DFT results

self-trapped holes (a peroxide at charge +2) in amorphous Ga-Zn oxide (Ga:Zn = 1:2) by HSE06 (relaxed in HSE06) (remark: a learned potential made the glass; not checked against measurements, and a related check on crystals missed) -> SD of ε(+2/0) over sites at the valence band top 0.27 eV, SD of ε(+2/+1) over sites at the valence band top 0.49 eV, SD of ε(+1/0) over sites at the valence band top 0.14 eV, standard deviation of the (+2/0) charge transition level above the VBM, across sites at the top of the valence band 0.29 eV, standard deviation of the (+2/+1) charge transition level above the VBM, across sites at the top of the valence band 0.57 eV, standard deviation of the (+1/0) charge transition level above the VBM, across sites at the top of the valence band 0.13 eV